Simulation summary

- MgPt (P4/mmm): r²SCAN small-sphere absorption in water over the 400–700 nm range 18 μm²/μm³, small-sphere absorption in water over the 700–1350 nm range 4.9 μm²/μm³
- Bi2MnInO6 (P1): r²SCAN+U Pugh's ductility index (B/G) 1.99, speed of longitudinal sound waves 4.26 km s⁻¹, transverse acoustic velocity 2.34 km s⁻¹, mean sound velocity vm 2.60 km s⁻¹, characteristic Debye temperature Θ 324 K, minimum phonon thermal conductivity 0.87 W m-1 K-1
- Hf2Ni9Ge (P4/mmm): r²SCAN intensity reflection coefficient at 450 nm 55 %, intensity reflection coefficient at 550 nm 60 %, intensity reflection coefficient at 633 nm 64 %, intensity reflection coefficient at 650 nm 65 %
- LaTiSiO5 (C2/c): r²SCAN+U distance between the nearest silicon and oxygen atoms 1.64 Å, distance between the nearest titanium and oxygen atoms 1.89 Å, distance between the nearest lanthanum and oxygen atoms 2.35 Å